| Compound | Space group | Theory | Result |
|---|---|---|---|
| iron(III) oxide | C2 | r2SCAN+U | gain of a non-collinear order over the lowest collinear one 0.0 meV per magnetic atom; gain of a non-collinear order with the crystal held 0.0 meV per magnetic atom; gain of a non-coplanar order over the lowest flat or collinear one 0.0 meV per magnetic atom; gain of the lowest order found, collinear or not, over the try's own 0.0 meV per magnetic atom; net moment per magnetic atom with spins free to turn 1.25 μB; magnetisation with spins free to turn 0.53 T |
| Fe5 O8 | C2/m | DFT-r2SCAN | gain of a non-collinear order over the lowest collinear one 0.0 meV per magnetic atom; gain of a non-collinear order with the crystal held 0.0 meV per magnetic atom; gain of a non-coplanar order over the lowest flat or collinear one 0.0 meV per magnetic atom; gain of the lowest order found, collinear or not, over the try's own 0.0 meV per magnetic atom; net moment per magnetic atom with spins free to turn 0.80 μB; magnetisation with spins free to turn 0.34 T |
| Mn3 Mo1 O6 | R3 | r2SCAN+U | gain of a non-collinear order over the lowest collinear one 0.0 meV per magnetic atom; gain of a non-collinear order with the crystal held 0.0 meV per magnetic atom; gain of a non-coplanar order over the lowest flat or collinear one 0.0 meV per magnetic atom; gain of the lowest order found, collinear or not, over the try's own 0.0 meV per magnetic atom; net moment per magnetic atom with spins free to turn 1.25 μB; magnetisation with spins free to turn 0.51 T |
| Li3Mn4O7 | R3 | DFT-r2SCAN | gain of a non-collinear order over the lowest collinear one 0.0 meV per magnetic atom; gain of a non-collinear order with the crystal held 0.0 meV per magnetic atom; gain of a non-coplanar order over the lowest flat or collinear one 0.0 meV per magnetic atom; gain of the lowest order found, collinear or not, over the try's own 19.0 meV per magnetic atom; net moment per magnetic atom with spins free to turn 0.00 μB; magnetisation with spins free to turn 0.00 T |
| Mg2 O3 V1 | Imm2 | DFT-r2SCAN | gain of a non-collinear order over the lowest collinear one 14.1 meV per magnetic atom; gain of a non-collinear order with the crystal held 7.2 meV per magnetic atom; gain of a non-coplanar order over the lowest flat or collinear one 0.0 meV per magnetic atom; gain of the lowest order found, collinear or not, over the try's own 14.1 meV per magnetic atom; angle between the nearest spins that lie on no one line 133 °; net moment per magnetic atom with spins free to turn 0.15 μB |
| Ga1 Ir4 Mn2 Zn1 | P4/mmm | DFT-r2SCAN | gain of a non-collinear order over the lowest collinear one 0.0 meV per magnetic atom; gain of a non-collinear order with the crystal held 0.0 meV per magnetic atom; gain of a non-coplanar order over the lowest flat or collinear one 0.0 meV per magnetic atom; gain of the lowest order found, collinear or not, over the try's own 0.0 meV per magnetic atom; net moment per magnetic atom with spins free to turn 0.00 μB; magnetisation with spins free to turn 0.00 T |
| Ge1 Mn2 | P-62m | DFT-r2SCAN | gain of a non-collinear order over the lowest collinear one 0.0 meV per magnetic atom; gain of a non-collinear order with the crystal held 0.0 meV per magnetic atom; gain of a non-coplanar order over the lowest flat or collinear one 0.0 meV per magnetic atom; gain of the lowest order found, collinear or not, over the try's own 0.0 meV per magnetic atom; net moment per magnetic atom with spins free to turn 3.13 μB; magnetisation with spins free to turn 1.73 T |
| Mn2 O8 Sr3 | R-3m | DFT-r2SCAN | gain of a non-collinear order over the lowest collinear one 0.0 meV per magnetic atom; gain of a non-collinear order with the crystal held 0.0 meV per magnetic atom; gain of a non-coplanar order over the lowest flat or collinear one 0.0 meV per magnetic atom; gain of the lowest order found, collinear or not, over the try's own 0.0 meV per magnetic atom; net moment per magnetic atom with spins free to turn 0.00 μB; magnetisation with spins free to turn 0.00 T |
| Au1 Fe2 K1 Na1 O3 | C2 | DFT-r2SCAN | gain of a non-collinear order over the lowest collinear one 0.0 meV per magnetic atom; gain of a non-collinear order with the crystal held 0.0 meV per magnetic atom; gain of a non-coplanar order over the lowest flat or collinear one 0.0 meV per magnetic atom; gain of the lowest order found, collinear or not, over the try's own 0.0 meV per magnetic atom; net moment per magnetic atom with spins free to turn 0.42 μB; magnetisation with spins free to turn 0.07 T |
| LaCrO3 | R-3c | r2SCAN+U | gain of a non-collinear order over the lowest collinear one 0.0 meV per magnetic atom; gain of a non-collinear order with the crystal held 0.0 meV per magnetic atom; gain of a non-coplanar order over the lowest flat or collinear one 0.0 meV per magnetic atom; gain of the lowest order found, collinear or not, over the try's own 0.0 meV per magnetic atom; net moment per magnetic atom with spins free to turn 0.00 μB; magnetisation with spins free to turn 0.00 T |
| Mn3 O4 Sr1 | I-42m | r2SCAN+U | gain of a non-collinear order over the lowest collinear one 6.7 meV per magnetic atom; gain of a non-collinear order with the crystal held 7.9 meV per magnetic atom; gain of a non-coplanar order over the lowest flat or collinear one 0.0 meV per magnetic atom; gain of the lowest order found, collinear or not, over the try's own 6.7 meV per magnetic atom; angle between the nearest spins that lie on no one line 123 °; net moment per magnetic atom with spins free to turn 0.15 μB |
| spinel MgV2O4 | Fd-3m | DFT-r2SCAN | gain of a non-collinear order over the lowest collinear one 0.0 meV per magnetic atom; gain of a non-collinear order with the crystal held 0.0 meV per magnetic atom; gain of a non-coplanar order over the lowest flat or collinear one 0.0 meV per magnetic atom; gain of the lowest order found, collinear or not, over the try's own 0.0 meV per magnetic atom; net moment per magnetic atom with spins free to turn 0.00 μB; magnetisation with spins free to turn 0.00 T |